Calculated properties

Q: What does SevenNet-l3i5 (machine-learned potential) give for rhombohedral ReZnF$_6$ (R$\bar{3}$, No. 148)?
A: The E$_{form}$ is -2.16 eV per atom.

Task: estimate the GGA-PBEsol result for tetragonal Al$_2$CO (I$\bar{4}$2d, No. 122).
Answer: E$_{form}$ -1.26 eV per atom

Q: What does TM give for rhombohedral LaY$_3$O$_6$ (R$\bar{3}$, No. 148) (remark: doubtful: it includes the strain energy of another functional's geometry)?
A: The E$_{form}$ is -3.54 eV per atom.

Task: estimate the LDA result for a sheet of monoclinic Sn$_3$TiS$_7$Se (Pm, No. 6) (1 layer) (remark: doubtful: it includes the strain energy of another functional's geometry).
Answer: E$_{form}$ -0.67 eV per atom

Task: estimate the SevenNet-0 (machine-learned potential) result for monoclinic Ir$_2$O$_2$F$_3$ (C2/c, No. 15).
Answer: E$_{form}$ -1.11 eV per atom

Task: estimate the r²SCAN result for monoclinic PtCa$_2$As$_2$ (C2/m, No. 12).
Answer: E$_{form}$ -1.13 eV per atom

Task: estimate the HSE result for triclinic Al$_2$AgCuS$_3$Te (P1, No. 1).
Answer: E$_{form}$ -0.78 eV per atom

Task: estimate the HSE result for trigonal TiNbTaBa$_3$O$_9$ (P3m1, No. 156) (remark: doubtful: it includes the strain energy of another functional's geometry).
Answer: E$_{form}$ -3.09 eV per atom

Q: What does WC give for cubic La$_4$Si$_3$ (I$\bar{4}$3d, No. 220)?
A: The E$_{form}$ is -0.65 eV per atom.

Task: estimate the PET-OMat-S (machine-learned potential) result for Al2TeSe4 (I4/m).
Answer: E$_{form}$ -0.62 eV per atom

Task: estimate the r²SCAN+D3(BJ) result for orthorhombic PNF$_2$ (Cmc2$_1$, No. 36).
Answer: E$_{form}$ -1.95 eV per atom

Task: estimate the r²SCAN result for orthorhombic Zn$_6$NbTi$_5$ (Immm, No. 71) (remark: doubtful).
Answer: E$_{form}$ -0.24 eV per atom

Q: What does GGA-PBEsol give for Ca3Mg2Ga (Cmmm)?
A: The E$_{form}$ is -0.22 eV per atom.

Task: estimate the r²SCAN+D4 result for rhombohedral Zn$_3$CdSe$_2$Te$_2$ (R3m, No. 160).
Answer: E$_{form}$ -0.66 eV per atom

Task: estimate the MACE-MPA-0 (machine-learned potential) result for monoclinic Ca$_6$SeTe$_5$ (C2/m, No. 12).
Answer: E$_{form}$ -1.73 eV per atom

Q: What does SevenNet-0+D3(BJ) (machine-learned potential) give for monoclinic Al$_4$GaInSe$_6$ (Cm, No. 8)?
A: The E$_{form}$ is -0.61 eV per atom.